Computed values

Crystal	Case	Theory	Remark	Result
gas-phase dissociative ionization e⁻ + Ge(allyl)Cl3 → GeCl3 + allyl⁺ + 2 e⁻	-	B2GP-PLYP-D3(BJ)//ωB97X-D3(BJ)	not checked against measurements	thermochemical threshold energy at 0 K 10.71 eV
SiCl₃F* → SiCl₃* + F* on the Si-terminated (10-11) surface of hexagonal MoSi₂	-	rev-vdW-DF2	this method missed its lab check	activation barrier from the adsorbed reactant 1.03 eV; energy of the transition state relative to the gas-phase reactant 0.62 eV
amorphous 3:1:1 indium-gallium-zinc oxide	O atom (bonded to 1 In and 3 Zn; 2.74 Å from the defect) at an O vacancy (charge 0; the missing O was bonded to 1 In and 3 Zn; nearest metals In at 1.2 Å, Zn at 2.0 Å, Zn at 2.4 Å, Zn at 2.8 Å and Zn at 3.3 Å)	LAK on r2SCAN geometries	such values missed their lab check; a learned potential made the glass	quadrupole coupling C_Q of ¹⁷O 1.60 MHz
the reaction Al(CH3CH(CH2)CH3)2(Me-amd)* → Al(CH3CH(CH2)CH3)2* + Me-amd* on Al/Co-terminated CoAl(110)	Me-amd: N,N'-dimethylacetamidinate	harmonic transition-state theory on rev-vdW-DF2	this method missed its lab check on barriers	log10 of the backward rate constant in s⁻¹ (300 °C, per site at unit coverages) 7.2; log10 of the reaction probability per collision from the gas (300 °C) 0.0
interstitial H in amorphous In-Ga oxide (In:Ga = 1:5)	180-atom sample no. 3	HSE06 (relaxed in HSE06)	a learned potential made the glass; not checked against measurements; the RPA puts such levels lower in energy	transition level below conduction band (+1/-1, between each charge's most stable site, counting only the hydride at -1) -0.86 eV; transition level below conduction band (+1/-1, between each charge's most stable site) -0.67 eV
reaction Ta(N(CH3)2)2(NH2)* → Ta(N(CH3)2)2* + NH2* on N-terminated ε-TaN(10-11)	-	harmonic transition-state theory on optB88-vdW//rev-vdW-DF2	the same calculation in rev-vdW-DF2 missed its lab check on barriers	log10 of the forward rate constant in s⁻¹ (200 °C) 5.2; log10 of the forward rate constant in s⁻¹ (300 °C) 6.6; log10 of the forward rate constant in s⁻¹ (400 °C) 7.6; log10 of the backward rate constant in s⁻¹ (300 °C, per site at unit coverages) 2.4
formation of cyclo[C(C)CCHCHCH]* and H* from cyclo[C(C)CHCHCHCH]* on the Rh(111) facet	-	RPBE//rev-vdW-DF2	not checked against measurements	reaction energy (each species adsorbed separately) 0.45 eV
NH3 adsorbed on fluorinated monoclinic HfO2(-111), with 18.3 F per nm²	coverage 0.76 per nm², intact	ωB97M-V//r2SCAN+rVV10	not checked against measurements; the surface is metastable, as it has a lower form; a bond of the surface opens	adsorption energy (negative if bound) -1.42 eV
wurtzite CoO(0001) with 5.7 bridging OH per nm² (a model of cobalt's native oxide) versus amorphous SiO2 with 4.1 OH per nm²	initial uptake of MoOF4 with no inhibitor, precursor gas at 10 Pa	transition-state theory on rev-vdW-DF2//r2SCAN+rVV10 (no better than guessing on published processes)	this method missed its lab check on sticking probabilities; first steps on ideal surfaces, not a film's selectivity; one patch of a glass that a learned potential made; the limits are for a further step that takes 1 s or no time; the slab has a lower form; this approach missed its lab check on selectivity; this method nearly closes the oxide's gap; uptake on oxidised Co may be too high	lower limit of log10 of the uptake rate on oxidised Co over that on SiO2 (550 °C) -0.9; upper limit of log10 of the uptake rate on oxidised Co over that on SiO2 (550 °C) 2.1
MgO with a hydroxylated (111) face carrying bridging OH at an areal density of 13.1 nm⁻²	Hf atom (in C6H18HfN3; bonded to 3 N, and to 3 O of the surface) of the adsorbed product of the step O-H* + Hf(NMe2)4 → O-Hf(NMe2)3* + HNMe2, θ = 1.09 nm⁻²	r2SCAN ΔSCF on r2SCAN+rVV10 geometries	not checked against measurements; the product may have lower forms; less sure for a transition metal in a compound	core-level Hf 4f7/2 binding-energy shift (relative to Hf bonded to 4 N in gaseous Hf(NMe2)4) -2.05 eV; initial-state part of the Hf 4f7/2 shift (relative to Hf bonded to 4 N in gaseous Hf(NMe2)4) -1.36 eV; final-state (screening) part of the Hf 4f7/2 shift (relative to Hf bonded to 4 N in gaseous Hf(NMe2)4) -0.69 eV
protonolysis reaction TaBr₅(g) + HCl(g) → TaBr₄Cl(g) + HBr(g)	-	ωB97X-D3(BJ)	-	Ta-Cl distance (new bond in the first product) 2.31 Å; Ta-Cl Mayer bond order (new bond in the first product) 1.17; Hirshfeld charge on the Ta in the first product 0.50 e; H-Br distance (new bond in the second product) 1.42 Å; H-Br Mayer bond order (new bond in the second product) 0.99
α-In₂Se₃ bilayer whose upper layer (4-fold side down) shifts laterally from BcCaB to CaAbC over an AcBbA lower layer (4-fold side up)	ε_xx = ε_yy = -4%, atomic planes listed from the bottom, A/B/C for anions and a/b/c for cations	r2SCAN+rVV10	not checked against measurements; a layer's own planes slip at some shifts, so it may keep its form only by symmetry; a change to the β form may be easier than sliding	sliding barrier 15.35 meV per unit cell; sliding barrier per area 1.185 meV/Å²